compound	case	theory	remark	result
CHCHCHCHCCHO/Ir(211)	-	rev-vdW-DF2	-	d_min(C–Ir), adsorbate C to surface Ir 2.04 Å; d_min(O–Ir), adsorbate O to surface Ir 2.08 Å; maximum C-C bond length within the adsorbate 1.48 Å; d(C–O) in the adsorbate 1.28 Å
InGaZnO4 quenched into the amorphous state at 270 K ps⁻¹	O atom (bonded to 1 In, 1 Ga and 1 Zn; to 2 In, 1 Ga and 1 Zn without the defect; 2.96 Å from the defect) at an O vacancy (charge +2; the missing O was bonded to 1 In and 3 Zn; nearest metals Zn at 1.9 Å, Zn at 2.1 Å, In at 2.6 Å, Zn at 2.9 Å and Ga at 3.3 Å)	HSE06 on r2SCAN geometries	such values missed their lab check; a learned potential made the glass; includes a lasting rearrangement of the glass; the sign means little, as η is near 1	NQCC C_Q for ¹⁷O 2.15 MHz
aqueous half-reaction [MoOCl2(OH)2(H2O)]⁻ + e⁻ ⇌ [MoCl2(OH)4]²⁻	-	PBE0-D3(BJ)/SMD//B3LYP-D4 with 12 explicit outer waters	the method's mean absolute error on like measurements is 0.19 V	standard reduction potential E° versus the standard hydrogen electrode -0.42 V
the reaction CH3CH2C(O)CHCHCHC* → CH3CH2C(O)CHCCHC* + H* on Ru(0001)	-	rev-vdW-DF2	not checked against measurements	reaction energy for separately adsorbed reactants and products -0.26 eV